First-principles data

We ran r²SCAN on Sc6SbAs3S2 (C2/m) and found that its L* (CIELAB colour) is 65, its CIELAB a* is 0.00, its CIELAB yellow-blue coordinate b* is -4 and its chroma (C*ab) is 4. We ran r²SCAN on ScRh3B2 (P6/mmm) and found that its L* (CIELAB colour) is 73, its CIELAB a* is 4, its CIELAB yellow-blue coordinate b* is 4 and its chroma (C*ab) is 5.